Calculated properties

Calculations on R-3m CaCN2(01-12) on I-42d ZnGeP2(110) with r2SCAN+rVV10 yield a work of separation of 0.961 J/m², a shortest distance across of 2.12 Å and an interface dipole of -2.26 eV.
With r2SCAN+rVV10, we obtain for Sr2ZnN2(001) grown on YOF(01-12), fit 2 a work of separation of 0.584 J/m², a shortest distance across of 2.32 Å and an interface dipole of -1.20 eV.
With r2SCAN+rVV10 with HSE06 band edges, we obtain for Pna21 BiInO3(010) on Pn-3m Cu2O(110) a valence offset (film less substrate) of -1.56 eV and a conduction offset (film less substrate) of 0.328 eV.
Calculations on monolayer SnO on an Au(111) electrode with r2SCAN+rVV10 yield a unrelaxed work of separation of 1.07 J/m², a spacing of 2.38 Å, a work function of the contact of 5.17 eV and a change of vacuum level on adding the sheet of -1.49 eV.
Calculations on P-3m1 Er2O2Se(0001) on P63/mmc WSe2(0001), fit 2 with r2SCAN+rVV10 with HSE06 band edges (remark: 4f levels left out) yield a valence offset (film less substrate) of 0.382 eV and a conduction offset (film less substrate) of 1.94 eV.
With r2SCAN+rVV10 with HSE06 band edges, we obtain for monolayer WSi2N4 on a TaS2 electrode (remark: this method failed a lab check: a barrier's change between two contacts, against spectra) an electron barrier of 2.37 eV and a hole barrier of 0.324 eV.
Calculations on Fm-3m ZrO2(110) on R-3c InBO3(10-11) with r2SCAN+rVV10 yield a work of separation of 1.73 J/m², a shortest distance across of 2.03 Å and an interface dipole of 0.0514 eV.
Calculations on Ba2PdF6(100) grown on InP(100) with r2SCAN+rVV10 yield a work of separation of 0.978 J/m², a shortest distance across of 2.20 Å and an interface dipole of -1.03 eV.